| Formula | System | Method | Remark | d(I_ads–Cu_surf), shortest [Å] | Closest approach of the molecule's Hf to any inhibitor C atom [Å] | Elevation of the precursor's Hf above the highest non-hydrogen atom of the undisturbed layer [Å] | net Bader charge of the adsorbed molecule [e] |
|---|---|---|---|---|---|---|---|
| bare Cu(111) slab | HfI4 adsorbed on a full inhibitor layer of 3-hexyne (bound by hexyne → C6H9* + ½ H2; 2.7 per nm²), A = 1.48 nm² per cell | r2SCAN+rVV10 | the inhibitors move aside, over an unknown barrier | 2.63 | 2.27 | 0.5 | -0.04 |